According to RPBE//rev-vdW-DF2, the reaction AlH(CH3)2Cl* → AlH(CH3)Cl* + CH3* on Al-terminated Ni2Al3(10-11) has an activation barrier relative to the adsorbed reactant of 0.45 eV. At the PBEsol on HSE06 geometries level, the complex formed by the Cu interstitial and a substitutional N impurity at the O site (Cu<sub>i</sub>–N<sub>O</sub>) in α-Al<sub>2</sub>O<sub>3</sub> (charge +3, spin 3/2, about C1 symmetry, nucleus: O with 4 Al at 1.90 to 2.13 Å and 1 Cu at 1.92 Å, 2.74 Å from the atom with the most spin, mean of 2 alike) (remark: the sign means little, as η is near 1) shows a C<sub>Q</sub>(¹⁷O) of -3.11 MHz.